Relaxed structures from a DFT study of Sb on Te's site in Mg3CdTe4 (P-43m)

They can include metastable forms and reference structures, such as a clean host or a free molecule. Learned potentials proposed many of the starting structures, and made any amorphous part.

A periodic cell (Cd12Mg36SbTe47, charge +3), relaxed in r2SCAN+rVV10:
96
Lattice="6.4584 12.9167 6.4584 6.4584 6.4584 -12.9167 -6.4584 12.9167 -6.4584" pbc="T T T"
Sb 2.296 22.131 -16.888
Mg 0.045 16.142 -16.128
Mg 3.425 19.557 -15.899
Te 1.631 17.869 -14.618
Te 1.753 23.832 -14.607
Te 5.097 20.918 -14.234
Cd 6.378 13.109 -12.973
Mg 3.204 16.235 -12.982
Cd 0.003 19.398 -12.914
Cd 6.477 25.824 -12.895
Mg 3.38 22.421 -12.7
Te 4.61 11.501 -11.455
Te 1.545 14.667 -11.393
Te 8.108 14.499 -11.253
Te -1.718 17.819 -11.331
Te 8.089 27.476 -11.283
Te 4.859 17.637 -11.242
Te 1.63 20.919 -11.197
Te 4.833 24.23 -11.243
Mg 3.047 13.042 -9.758
Mg -0.127 16.152 -9.794
Mg 3.268 19.259 -9.665
Mg 0.01 22.563 -9.664
Mg 6.432 22.576 -9.683
Mg 5.966 10.081 -9.647
Mg 9.643 12.901 -9.637
Mg 6.522 16.124 -9.638
Mg 3.219 25.788 -9.62
Te 4.831 8.074 -8.193
Te 1.583 11.338 -8.15
Te 4.78 14.538 -8.151
Te -1.674 14.505 -8.139
Te 1.595 17.601 -8.123
Te 8.132 17.742 -8.071
Te 4.792 20.971 -8.105
Te 11.311 21.096 -8.052
Te 1.601 24.156 -8.069
Te 8.039 24.215 -8.134
Te 4.793 27.514 -8.123
Mg -3.052 16.557 -7.051
Cd 0.321 19.658 -6.822
Mg 3.163 9.67 -6.6
Mg 9.671 16.09 -6.473
Cd 6.448 19.368 -6.483
Mg 3.24 22.586 -6.464
Mg 9.562 22.612 -6.49
Cd 6.418 25.856 -6.516
Mg -3.219 9.698 -6.399
Cd 0.012 12.928 -6.438
Mg 3.236 16.123 -6.425
Cd 6.11 13.146 -6.178
Te 1.523 8.211 -4.926
Te 4.787 11.136 -4.855
Te 4.81 24.213 -4.87
Te -1.733 11.446 -4.806
Te 1.689 14.487 -4.81
Te 8.109 14.485 -4.829
Te 4.847 17.71 -4.847
Te 11.24 17.684 -4.784
Te 1.654 20.963 -4.801
Te 8.04 21.024 -4.838
Te -1.894 17.309 -4.643
Mg 3.11 6.575 -3.388
Mg -0.067 9.797 -3.27
Mg 9.605 19.38 -3.279
Mg 6.409 22.625 -3.254
Mg 3.183 25.831 -3.33
Mg 3.245 12.813 -3.212
Mg 6.459 16.122 -3.232
Mg 3.285 19.321 -3.224
Mg -0.013 22.557 -3.25
Mg 0.131 15.952 -3.069
Te 1.45 5.004 -1.797
Te 4.738 8.062 -1.657
Te -1.711 8.184 -1.729
Te 4.811 14.512 -1.676
Te 8.045 17.767 -1.662
Te 4.775 21.057 -1.654
Te 1.676 24.149 -1.68
Te 1.678 11.188 -1.608
Te 1.634 17.753 -1.643
Te -1.641 20.953 -1.647
Cd 6.433 12.913 -0.019
Mg 3.22 16.114 -0.042
Mg 9.649 16.182 -0.05
Cd 6.39 19.394 -0.041
Mg 3.266 9.674 0.077
Cd 0.239 12.741 0.233
Te 8.076 14.566 1.578
Te 4.775 17.747 1.576
Te 4.845 11.289 1.672
Te 1.727 14.572 1.727
Mg 6.416 16.143 3.107
Mg 3.205 19.355 3.204
Mg 3.28 12.932 3.282
Cd 6.088 12.512 6.089

A periodic cell (Cd6Mg18SbTe23, charge +2, net moment 1 μB), relaxed in r2SCAN+rVV10 with forces of up to 0.16 eV/Å left:
48
Lattice="6.4584 -6.4584 6.4584 6.4584 -6.4584 -6.4584 6.4584 12.9167 0" pbc="T T T"
Te 11.335 -1.38 -4.87
Te 11.266 4.754 -4.782
Sb 8.777 -4.346 -4.169
Mg 9.692 0.133 -3.21
Mg 12.913 3.152 -3.206
Mg 9.664 6.419 -3.228
Mg 9.832 -6.989 -3.129
Mg 6.445 -3.201 -2.939
Te 10.819 -4.573 -2.124
Te 4.876 1.603 -1.674
Te 1.746 -1.688 -1.645
Te 14.525 -1.622 -1.599
Te 8.063 -1.424 -1.579
Te 11.269 1.671 -1.569
Te 8.107 4.79 -1.63
Te 11.274 7.983 -1.605
Te 14.502 4.707 -1.54
Mg 16.146 -3.25 -0.051
Cd 6.563 6.575 -0.115
Mg 9.561 -3.116 -0.001
Cd 12.881 -0.001 0.012
Mg 16.142 3.119 0.046
Mg 3.52 3.304 -0.045
Mg 9.734 9.596 0.021
Cd 6.474 0.157 0.104
Mg 9.691 3.257 0.06
Cd 12.903 6.421 0.057
Cd 13.287 -6.879 0.366
Te 8.17 -4.893 1.591
Te 14.517 -4.764 1.604
Te 4.979 -1.757 1.562
Te 11.252 -1.652 1.617
Te 14.547 1.57 1.649
Te 11.302 -8.235 1.698
Te 8.107 1.697 1.737
Te 11.29 4.831 1.696
Te 8.117 8.102 1.657
Mg 6.465 3.418 3.116
Mg 9.746 -6.472 3.214
Mg 6.561 -3.348 3.209
Mg 12.896 -3.187 3.227
Mg 9.725 0.013 3.24
Mg 12.965 3.22 3.193
Mg 9.659 6.444 3.244
Te 4.85 -4.826 4.818
Te 8.167 -1.729 4.814
Te 11.308 1.677 4.782
Cd 12.594 6.025 6.104

A periodic cell (Cd6Mg18SbTe23, charge +2, net moment 1 μB), relaxed in r2SCAN+rVV10 with forces of up to 0.16 eV/Å left:
48
Lattice="6.4584 -6.4584 6.4584 6.4584 -6.4584 -6.4584 6.4584 12.9167 0" pbc="T T T"
Te 8.167 1.569 -4.714
Te 11.214 4.815 -4.742
Sb 8.279 -4.223 -4.195
Mg 5.805 -3.214 -3.328
Mg 9.823 -0.099 -3.28
Mg 12.874 3.199 -3.205
Mg 9.566 6.473 -3.235
Mg 9.885 -6.405 -3.055
Te 8.234 -2.208 -2.121
Te 11.219 -11.153 -1.654
Te 8.004 -7.967 -1.736
Te 4.815 1.59 -1.685
Te 8.08 4.776 -1.654
Te 11.576 -4.856 -1.571
Te 14.654 -1.606 -1.572
Te 11.276 1.571 -1.617
Te 11.095 8.047 -1.542
Mg 15.977 3.312 -0.071
Mg 3.479 3.369 -0.055
Cd 6.55 6.513 -0.079
Mg 9.828 -3.37 -0.05
Mg 16.144 -3.293 0.05
Cd 12.937 -0.025 0.01
Mg 9.729 3.244 -0.041
Cd 12.868 6.47 0.015
Cd 13.067 -6.521 0.116
Mg 9.576 9.723 0.05
Cd 6.176 0.311 0.335
Te 11.047 -7.917 1.508
Te 8.029 -4.735 1.558
Te 11.28 -1.682 1.595
Te 8.229 1.584 1.63
Te 14.515 1.676 1.612
Te 5.057 4.816 1.638
Te 11.264 4.839 1.643
Te 4.78 -1.642 1.669
Te 8.057 8.112 1.672
Mg 9.521 -6.362 3.2
Mg 6.497 -3.19 3.239
Mg 12.931 -3.241 3.192
Mg 12.887 3.233 3.221
Mg 9.684 6.491 3.215
Mg 9.758 -0.08 3.266
Mg 6.668 3.23 3.266
Te 8.048 -8.038 4.844
Te 11.284 1.63 4.83
Te 8.143 -1.691 4.884
Cd 12.461 6.185 6.162

A periodic cell (Cd6Mg18SbTe23, charge +2, net moment 1 μB), relaxed in r2SCAN+rVV10 with forces of up to 0.12 eV/Å left:
48
Lattice="6.4584 -6.4584 6.4584 6.4584 -6.4584 -6.4584 6.4584 12.9167 0" pbc="T T T"
Te 11.289 -1.513 -4.756
Te 11.356 4.91 -4.828
Te 7.998 1.713 -4.728
Mg 9.968 -6.596 -3.311
Mg 9.643 6.471 -3.296
Mg 12.909 -3.176 -3.198
Mg 9.689 0.136 -3.201
Mg 12.922 3.288 -3.195
Mg 6.092 -2.886 -2.846
Te 8.167 -8.011 -1.714
Te 11.231 -4.759 -1.674
Te 8.15 -1.598 -1.648
Te 14.522 -1.62 -1.581
Te 17.668 1.64 -1.615
Te 11.288 1.707 -1.602
Te 8.053 4.905 -1.604
Te 11.29 7.982 -1.626
Te 8.117 11.106 -1.644
Te 4.478 1.399 -1.193
Mg 3.242 3.821 -0.164
Cd 6.54 -6.503 0.018
Cd 12.86 -6.297 0.016
Mg 9.664 -3.24 0.025
Cd 12.886 0.023 0.011
Mg 9.694 3.314 -0.02
Mg 16.072 3.251 -0.004
Cd 6.451 6.576 0.012
Mg 9.697 9.536 0.046
Mg 16.114 -3.144 0.095
Cd 6.582 -0.121 0.175
Sb 2.4 1.228 0.843
Te 11.289 -8.065 1.586
Te 4.969 -1.889 1.611
Te 14.496 1.673 1.643
Te 8.058 1.76 1.597
Te 11.282 4.867 1.638
Te 8.141 -4.862 1.663
Te 11.179 -1.578 1.657
Te 8.061 8.096 1.713
Mg 9.598 -6.575 3.211
Mg 12.906 -3.016 3.207
Mg 9.636 0.155 3.188
Mg 12.787 3.181 3.226
Mg 9.652 6.428 3.249
Mg 6.517 -3.375 3.312
Te 7.931 -1.429 4.702
Te 11.181 1.678 4.899
Cd 12.884 6.41 6.251

A periodic cell (Cd6Mg18SbTe23, charge +3), relaxed in HSE06:
48
Lattice="6.4584 -6.4584 6.4584 6.4584 -6.4584 -6.4584 6.4584 12.9167 0" pbc="T T T"
Te 11.224 4.817 -4.786
Te 10.977 -2.164 -4.655
Te 8.262 1.524 -4.746
Sb 8.706 -3.709 -3.935
Mg 6.57 3.156 -3.327
Mg 9.636 6.495 -3.252
Mg 12.899 3.245 -3.241
Mg 5.953 -2.873 -3.071
Mg 9.766 -0.048 -3.116
Mg 9.829 -6.271 -2.957
Te 4.91 1.448 -1.851
Te 8.059 -8.005 -1.728
Te 8.264 -1.994 -1.676
Te 17.648 1.697 -1.697
Te 8.108 4.751 -1.665
Te 14.586 -1.669 -1.65
Te 11.367 1.579 -1.624
Te 11.221 8.091 -1.61
Te 11.588 -4.909 -1.391
Mg 3.664 3.547 -0.711
Cd 6.748 6.768 -0.388
Mg 9.781 3.225 -0.058
Mg 15.988 3.225 -0.078
Mg 16.128 -3.255 0.024
Cd 12.963 -0.075 0.007
Cd 12.899 6.435 -0.029
Mg 9.62 9.663 0.046
Cd 13.107 -6.609 0.216
Mg 9.886 -3.431 0.168
Cd 6.177 0.18 0.259
Te 11.067 -8.01 1.512
Te 8.167 1.59 1.519
Te 7.98 -4.79 1.605
Te 14.516 1.621 1.611
Te 11.276 4.83 1.603
Te 11.346 -1.672 1.681
Te 4.641 -1.567 1.702
Te 8.038 8.062 1.66
Mg 9.467 -6.466 3.154
Mg 6.37 -3.205 3.159
Mg 9.675 -0.047 3.15
Mg 12.867 3.195 3.157
Mg 9.671 6.419 3.186
Mg 6.626 3.032 3.326
Te 8.025 -1.627 4.725
Te 11.19 1.628 4.769
Te 14.511 4.758 4.813
Cd 12.467 6.108 6.057

A periodic cell (Cd6Mg18SbTe23, charge +2, net moment 1 μB), relaxed in HSE06:
48
Lattice="6.4584 -6.4584 6.4584 6.4584 -6.4584 -6.4584 6.4584 12.9167 0" pbc="T T T"
Te 8.17 1.585 -4.76
Te 11.257 4.811 -4.799
Te 10.802 -2.167 -4.555
Sb 8.765 -4.123 -4.312
Mg 9.685 6.503 -3.254
Mg 12.923 3.233 -3.23
Mg 9.915 -6.449 -3.084
Mg 12.952 -3.381 -3.09
Mg 6.362 -3.003 -3.133
Mg 9.613 -0.021 -3.067
Te 8.096 -8.038 -1.708
Te 4.846 -4.809 -1.673
Te 4.886 1.515 -1.724
Te 17.664 1.681 -1.683
Te 8.138 4.762 -1.69
Te 8.113 11.224 -1.656
Te 14.547 -1.646 -1.645
Te 11.323 1.608 -1.646
Te 8.074 -1.631 -1.452
Te 11.39 -4.864 -1.394
Mg 3.345 3.373 -0.54
Cd 6.769 6.764 -0.408
Cd 6.464 -6.453 -0.045
Mg 16.097 -3.233 0.034
Cd 12.926 -0.03 0
Mg 9.746 3.219 -0.009
Mg 16.044 3.238 -0.027
Mg 9.698 9.643 0.009
Mg 9.71 -3.255 0.105
Cd 6.424 0.019 0.123
Cd 12.994 -6.537 0.175
Te 11.2 -8.122 1.606
Te 8.053 -4.847 1.634
Te 4.773 -1.648 1.632
Te 14.525 1.622 1.621
Te 8.092 1.691 1.612
Te 11.297 4.846 1.598
Te 8.068 8.071 1.637
Te 11.308 -1.628 1.665
Mg 9.672 0.024 3.144
Mg 9.631 -6.477 3.175
Mg 6.421 -3.252 3.158
Mg 12.931 -3.266 3.177
Mg 12.891 3.224 3.166
Mg 9.67 6.413 3.188
Te 7.98 -1.547 4.701
Te 11.207 1.67 4.789
Cd 12.521 6.098 6.047

A periodic cell (Cd6Mg18SbTe23, charge +1), relaxed in HSE06 with forces of up to 0.16 eV/Å left:
48
Lattice="6.4584 -6.4584 6.4584 6.4584 -6.4584 -6.4584 6.4584 12.9167 0" pbc="T T T"
Te 8.159 1.57 -4.746
Te 11.234 4.81 -4.745
Sb 8.303 -4.318 -4.334
Mg 5.894 -3.375 -3.376
Mg 9.809 -0.145 -3.326
Mg 12.874 3.177 -3.183
Mg 9.583 6.457 -3.222
Mg 9.704 -6.373 -3.063
Te 8.302 -2.3 -2.287
Te 4.768 1.678 -1.658
Te 8.073 4.769 -1.67
Te 14.471 4.848 -1.653
Te 11.251 -11.154 -1.644
Te 11.525 -4.9 -1.601
Te 14.639 -1.619 -1.586
Te 11.248 1.543 -1.632
Te 11.079 8.038 -1.516
Mg 9.779 -3.378 -0.13
Mg 9.72 3.238 -0.05
Cd 6.571 6.527 -0.072
Mg 16.148 -3.29 0.037
Cd 12.926 -0.034 0
Mg 16.023 3.282 -0.01
Cd 12.88 6.46 0.006
Cd 13.056 -6.539 0.076
Mg 3.318 3.356 0.085
Mg 9.61 9.76 0.065
Cd 6.119 0.343 0.329
Te 11.107 -7.964 1.565
Te 8.043 -4.75 1.562
Te 11.259 -1.706 1.553
Te 8.197 1.606 1.619
Te 14.508 1.651 1.637
Te 5.081 4.843 1.593
Te 11.258 4.834 1.643
Te 4.76 -1.607 1.715
Te 8.087 8.132 1.673
Mg 9.575 -6.353 3.209
Mg 12.913 -3.254 3.177
Mg 6.515 -3.161 3.231
Mg 9.771 -0.053 3.219
Mg 12.902 3.262 3.233
Mg 9.693 6.493 3.23
Mg 6.6 3.231 3.259
Te 8.176 -1.643 4.825
Te 11.303 1.643 4.815
Te 8.062 -8.005 4.861
Cd 12.552 6.278 6.262

A periodic cell (Cd6Mg18SbTe23, net moment 1 μB), relaxed in HSE06:
48
Lattice="6.4584 -6.4584 6.4584 6.4584 -6.4584 -6.4584 6.4584 12.9167 0" pbc="T T T"
Cd 12.886 6.378 -6.274
Sb 8.082 -4.77 -4.847
Te 11.364 -1.542 -4.783
Te 11.197 4.724 -4.792
Mg 9.746 -6.552 -3.381
Mg 6.351 -3.152 -3.347
Mg 9.666 0.015 -3.228
Mg 12.905 3.192 -3.227
Mg 9.66 6.447 -3.241
Te 8.09 -8.075 -1.706
Te 11.243 -4.852 -1.719
Te 4.829 -4.828 -1.694
Te 8.07 -1.666 -1.694
Te 11.326 -11.316 -1.559
Te 14.56 -1.638 -1.64
Te 4.822 1.64 -1.607
Te 11.269 1.622 -1.615
Te 8.081 4.812 -1.639
Te 8.064 11.294 -1.586
Mg 9.668 -3.258 -0.054
Cd 12.873 -6.467 -0.048
Cd 6.466 -6.449 -0.05
Mg 16.109 -3.291 -0.032
Mg 3.253 -3.245 -0.035
Cd 6.494 -0.012 -0.029
Cd 12.911 -0.021 -0.001
Mg 9.689 3.239 0.011
Mg 16.11 3.23 -0.042
Cd 6.516 6.508 -0.013
Mg 3.35 3.314 0.077
Te 11.165 -8.014 1.587
Te 14.504 -4.854 1.615
Te 8.085 -4.829 1.613
Te 4.921 -1.722 1.588
Te 11.262 -1.67 1.602
Te 8.103 1.619 1.632
Te 14.535 1.636 1.62
Te 11.3 4.846 1.616
Te 8.143 8.104 1.65
Mg 12.899 -3.239 3.22
Mg 9.693 -0.031 3.218
Mg 6.472 3.224 3.225
Mg 12.921 3.249 3.224
Mg 9.633 -6.425 3.275
Mg 6.494 -3.28 3.277
Mg 9.729 6.461 3.255
Te 11.294 1.62 4.799
Te 8.116 -1.657 4.86

A periodic cell (Cd6Mg18SbTe23, charge -1), relaxed in HSE06:
48
Lattice="6.4584 -6.4584 6.4584 6.4584 -6.4584 -6.4584 6.4584 12.9167 0" pbc="T T T"
Cd 6.573 -6.361 -6.36
Te 11.276 4.819 -4.857
Sb 8.133 -4.786 -4.781
Te 8.101 1.617 -4.829
Mg 9.644 -6.44 -3.255
Mg 6.485 -3.262 -3.26
Mg 12.883 -3.229 -3.229
Mg 9.688 -0.026 -3.23
Mg 12.899 3.254 -3.234
Mg 9.721 6.45 -3.234
Te 4.836 1.645 -1.657
Te 11.293 -4.842 -1.619
Te 8.082 -1.62 -1.618
Te 14.551 -1.647 -1.649
Te 11.278 1.629 -1.638
Te 8.094 4.829 -1.645
Te 14.561 4.786 -1.615
Te 11.263 8.108 -1.617
Mg 9.719 -9.713 -0.003
Cd 6.467 -6.456 -0.027
Cd 12.918 -6.492 0.001
Mg 3.22 -3.198 -0.001
Mg 9.683 -3.236 -0.018
Mg 16.145 -3.24 -0.002
Cd 6.437 0.003 0.007
Cd 12.924 -0.004 -0.01
Mg 3.187 3.186 0.013
Mg 9.684 3.233 -0.009
Cd 6.464 6.468 0.001
Te 11.264 -8.09 1.647
Te 8.094 -4.825 1.632
Te 11.285 -1.639 1.626
Te 14.563 1.616 1.634
Te 8.081 1.658 1.631
Te 4.829 4.83 1.609
Te 11.278 4.826 1.622
Te 8.087 8.112 1.637
Te 4.832 -1.645 1.653
Mg 9.676 -6.466 3.24
Mg 6.451 -3.245 3.241
Mg 12.929 -3.238 3.214
Mg 9.678 0.007 3.206
Mg 12.925 3.227 3.211
Mg 9.683 6.468 3.219
Te 8.107 -1.627 4.794
Te 11.281 1.632 4.803
Te 14.523 4.814 4.811
Te 11.286 8.056 4.818

A periodic cell (Cd6Mg18SbTe23, charge +5), relaxed in HSE06:
48
Lattice="6.4584 -6.4584 6.4584 6.4584 -6.4584 -6.4584 6.4584 12.9167 0" pbc="T T T"
Te 11.195 -1.789 -4.76
Te 11.255 4.829 -4.793
Sb 9.407 -3.649 -3.635
Mg 9.717 0.225 -3.278
Mg 12.858 3.201 -3.266
Mg 9.583 6.41 -3.281
Mg 5.737 -2.858 -2.805
Mg 10.181 -7.161 -2.708
Te 8.199 -1.816 -1.88
Te 11.246 -4.715 -1.789
Te 4.86 1.477 -1.816
Te 11.218 -11.201 -1.67
Te 8.045 4.706 -1.688
Te 14.577 -1.57 -1.578
Te 11.295 1.629 -1.618
Te 14.428 4.771 -1.611
Te 11.107 7.977 -1.559
Te 8.085 11.232 -1.637
Mg 3.793 3.729 -0.781
Cd 6.766 6.757 -0.414
Mg 9.759 3.294 -0.059
Mg 16.184 -3.175 -0.027
Cd 12.873 -0.014 0.011
Mg 15.921 3.068 -0.011
Cd 12.815 6.4 0.016
Mg 9.503 9.569 0.054
Mg 9.694 -3.234 0.155
Cd 13.232 -6.873 0.351
Cd 6.089 0.336 0.357
Te 11.088 -8.113 1.509
Te 8.052 -4.883 1.517
Te 14.557 -4.81 1.518
Te 4.835 -1.785 1.546
Te 8.166 1.637 1.518
Te 11.272 -1.652 1.663
Te 14.435 1.572 1.686
Te 11.246 4.812 1.667
Te 7.984 7.997 1.695
Mg 9.505 -6.492 3.148
Mg 6.481 -3.386 3.136
Mg 12.937 -3.291 3.119
Mg 9.668 0.023 3.145
Mg 12.86 3.212 3.216
Mg 6.791 3.262 3.208
Mg 9.686 6.451 3.218
Te 8.003 -1.625 4.67
Te 11.184 1.618 4.792
Cd 12.521 6.137 6.081

A periodic cell (Cd6Mg18SbTe23, charge +4, net moment 1 μB), relaxed in HSE06:
48
Lattice="6.4584 -6.4584 6.4584 6.4584 -6.4584 -6.4584 6.4584 12.9167 0" pbc="T T T"
Te 8.173 1.604 -4.856
Te 11.263 4.835 -4.805
Te 11.141 -1.916 -4.711
Sb 9.055 -3.551 -3.788
Mg 12.867 3.213 -3.259
Mg 9.618 6.436 -3.27
Mg 9.748 0.136 -3.216
Mg 10.038 -6.865 -2.814
Mg 5.835 -2.83 -2.83
Te 4.866 1.483 -1.841
Te 8.227 -1.816 -1.736
Te 17.654 1.701 -1.704
Te 8.077 4.733 -1.67
Te 11.422 -4.882 -1.567
Te 14.568 -1.635 -1.623
Te 11.33 1.616 -1.605
Te 14.453 4.79 -1.624
Te 11.171 8.01 -1.574
Mg 3.705 3.642 -0.716
Cd 6.726 6.76 -0.413
Mg 16.161 -3.202 -0.003
Cd 12.924 -0.051 0.004
Mg 15.995 3.133 -0.003
Mg 9.76 3.264 -0.044
Cd 12.864 6.419 0.024
Mg 9.54 9.583 0.038
Cd 13.04 -6.556 0.137
Mg 9.818 -3.366 0.125
Cd 6.114 0.3 0.304
Te 11.167 -8.092 1.52
Te 8.158 1.615 1.531
Te 8.043 -4.842 1.565
Te 4.769 -1.721 1.579
Te 11.259 4.818 1.647
Te 11.303 -1.67 1.651
Te 14.481 1.583 1.655
Te 7.988 8.015 1.672
Mg 9.523 -6.518 3.117
Mg 12.985 -3.279 3.121
Mg 9.656 -0.042 3.141
Mg 6.455 -3.304 3.158
Mg 12.864 3.193 3.185
Mg 9.658 6.425 3.198
Mg 6.671 3.098 3.305
Te 8.002 -1.619 4.722
Te 11.167 1.623 4.762
Te 14.541 4.759 4.801
Cd 12.506 6.128 6.038

A periodic cell (Cd6Mg18SbTe23, charge +1, net moment 2 μB), relaxed in HSE06 with forces of up to 0.12 eV/Å left:
48
Lattice="6.4584 -6.4584 6.4584 6.4584 -6.4584 -6.4584 6.4584 12.9167 0" pbc="T T T"
Te 11.312 -1.638 -4.779
Te 8.105 1.643 -4.83
Te 11.259 4.828 -4.773
Sb 8.015 -4.8 -4.723
Mg 9.888 -6.528 -3.271
Mg 6.223 -3.144 -3.22
Mg 9.681 0.01 -3.233
Mg 12.912 3.208 -3.215
Mg 9.62 6.473 -3.221
Te 8.084 -8.009 -1.73
Te 11.315 -4.811 -1.653
Te 8.094 -1.705 -1.719
Te 4.887 1.574 -1.659
Te 11.262 -11.222 -1.63
Te 1.644 -1.602 -1.588
Te 14.572 -1.615 -1.617
Te 11.275 1.628 -1.626
Te 8.086 4.802 -1.622
Te 11.222 8.072 -1.617
Mg 3.433 3.249 -0.061
Cd 6.451 -6.452 -0.014
Cd 12.938 -6.44 0.003
Mg 9.69 -3.239 -0.021
Mg 16.155 -3.23 -0.012
Cd 6.544 -0.036 -0.029
Cd 12.908 0.002 0.007
Mg 9.696 3.22 0.019
Mg 16.075 3.284 -0.033
Cd 6.474 6.448 -0.003
Mg 9.666 9.664 0.034
Te 11.192 -8.013 1.574
Te 8.088 -4.82 1.607
Te 4.917 -1.697 1.579
Te 11.27 -1.643 1.624
Te 8.119 1.595 1.647
Te 14.533 1.668 1.622
Te 11.299 4.832 1.634
Te 8.081 8.077 1.657
Mg 9.649 -6.42 3.227
Mg 6.511 -3.245 3.238
Mg 12.923 -3.218 3.206
Mg 6.523 3.228 3.238
Mg 12.907 3.24 3.247
Mg 9.701 6.451 3.229
Mg 9.705 -0.031 3.262
Te 11.295 1.625 4.84
Te 8.112 -1.69 4.899
Cd 12.749 6.374 6.376

A periodic cell (Cd6Mg18SbTe23, charge +5), relaxed in DD-RSH-CAM:
48
Lattice="6.4584 -6.4584 6.4584 6.4584 -6.4584 -6.4584 6.4584 12.9167 0" pbc="T T T"
Te 11.185 -1.798 -4.757
Te 11.251 4.823 -4.791
Sb 9.399 -3.654 -3.639
Mg 9.717 0.229 -3.275
Mg 12.858 3.202 -3.266
Mg 9.585 6.407 -3.282
Mg 5.731 -2.859 -2.804
Mg 10.179 -7.166 -2.711
Te 8.2 -1.824 -1.887
Te 11.236 -4.712 -1.798
Te 4.86 1.483 -1.822
Te 11.214 -11.198 -1.674
Te 8.049 4.702 -1.691
Te 14.583 -1.574 -1.58
Te 11.292 1.635 -1.62
Te 14.433 4.763 -1.611
Te 11.099 7.981 -1.56
Te 8.088 11.226 -1.643
Mg 3.791 3.728 -0.784
Cd 6.77 6.761 -0.414
Mg 9.757 3.294 -0.058
Mg 16.183 -3.178 -0.026
Cd 12.874 -0.013 0.013
Mg 15.925 3.068 -0.008
Cd 12.815 6.4 0.015
Mg 9.504 9.574 0.056
Mg 9.693 -3.235 0.16
Cd 13.231 -6.87 0.347
Cd 6.096 0.332 0.351
Te 11.085 -8.114 1.514
Te 8.056 -4.88 1.523
Te 14.561 -4.808 1.523
Te 4.836 -1.789 1.55
Te 8.167 1.643 1.522
Te 11.269 -1.656 1.668
Te 14.442 1.575 1.691
Te 11.241 4.809 1.67
Te 7.989 8.005 1.699
Mg 6.481 -3.386 3.139
Mg 12.94 -3.29 3.117
Mg 9.669 0.028 3.144
Mg 9.506 -6.492 3.15
Mg 12.859 3.212 3.212
Mg 6.794 3.264 3.21
Mg 9.684 6.452 3.217
Te 8.008 -1.625 4.663
Te 11.181 1.622 4.788
Cd 12.528 6.142 6.088

A periodic cell (Cd6Mg18SbTe23, charge +4, net moment 1 μB), relaxed in DD-RSH-CAM:
48
Lattice="6.4584 -6.4584 6.4584 6.4584 -6.4584 -6.4584 6.4584 12.9167 0" pbc="T T T"
Te 8.176 1.607 -4.852
Te 11.26 4.829 -4.803
Te 11.133 -1.924 -4.708
Sb 9.048 -3.55 -3.796
Mg 12.867 3.214 -3.258
Mg 9.619 6.434 -3.271
Mg 9.749 0.14 -3.215
Mg 10.041 -6.87 -2.812
Mg 5.827 -2.827 -2.826
Te 4.865 1.489 -1.845
Te 8.231 -1.825 -1.745
Te 17.649 1.704 -1.708
Te 8.081 4.729 -1.674
Te 11.415 -4.877 -1.574
Te 14.573 -1.639 -1.625
Te 11.326 1.621 -1.608
Te 14.459 4.784 -1.626
Te 11.163 8.014 -1.575
Mg 3.705 3.644 -0.721
Cd 6.726 6.758 -0.41
Mg 16.161 -3.205 -0.003
Cd 12.924 -0.05 0.005
Mg 15.997 3.132 -0.002
Mg 9.758 3.264 -0.043
Cd 12.864 6.418 0.024
Mg 9.54 9.587 0.04
Cd 13.04 -6.556 0.134
Mg 9.819 -3.367 0.129
Cd 6.121 0.295 0.299
Te 11.162 -8.093 1.525
Te 8.16 1.62 1.535
Te 8.046 -4.839 1.57
Te 4.769 -1.725 1.583
Te 11.299 -1.674 1.656
Te 14.487 1.587 1.66
Te 11.254 4.815 1.65
Te 7.992 8.021 1.676
Mg 9.523 -6.517 3.119
Mg 12.987 -3.278 3.121
Mg 9.658 -0.037 3.139
Mg 6.454 -3.305 3.159
Mg 12.863 3.193 3.183
Mg 9.656 6.426 3.197
Mg 6.674 3.099 3.307
Te 8.008 -1.621 4.715
Te 11.165 1.627 4.758
Te 14.544 4.754 4.797
Cd 12.511 6.132 6.043

A periodic cell (Cd6Mg18SbTe23, charge +3), relaxed in DD-RSH-CAM:
48
Lattice="6.4584 -6.4584 6.4584 6.4584 -6.4584 -6.4584 6.4584 12.9167 0" pbc="T T T"
Te 11.22 4.812 -4.784
Te 10.968 -2.172 -4.654
Te 8.264 1.527 -4.744
Sb 8.707 -3.712 -3.93
Mg 6.572 3.156 -3.326
Mg 9.638 6.493 -3.254
Mg 12.899 3.245 -3.241
Mg 5.949 -2.873 -3.07
Mg 9.766 -0.044 -3.117
Mg 9.832 -6.28 -2.953
Te 4.907 1.454 -1.854
Te 8.062 -8.011 -1.729
Te 8.269 -1.999 -1.681
Te 14.591 -1.673 -1.652
Te 17.643 1.7 -1.702
Te 8.112 4.748 -1.669
Te 11.362 1.584 -1.627
Te 11.214 8.097 -1.613
Te 11.583 -4.903 -1.394
Mg 3.664 3.549 -0.714
Cd 6.745 6.764 -0.383
Mg 9.778 3.225 -0.057
Mg 15.989 3.225 -0.078
Mg 16.129 -3.257 0.024
Cd 12.963 -0.075 0.007
Cd 12.897 6.437 -0.028
Mg 9.619 9.668 0.048
Cd 13.107 -6.611 0.213
Mg 9.885 -3.43 0.172
Cd 6.186 0.174 0.25
Te 11.062 -8.012 1.517
Te 8.168 1.596 1.523
Te 7.984 -4.786 1.611
Te 14.521 1.625 1.616
Te 11.271 4.826 1.607
Te 11.343 -1.676 1.687
Te 4.642 -1.569 1.703
Te 8.042 8.067 1.664
Mg 9.676 -0.043 3.148
Mg 9.468 -6.465 3.156
Mg 6.368 -3.205 3.16
Mg 12.867 3.195 3.156
Mg 9.669 6.42 3.184
Mg 6.627 3.034 3.327
Te 8.031 -1.628 4.716
Te 11.188 1.632 4.765
Te 14.515 4.755 4.809
Cd 12.472 6.113 6.061
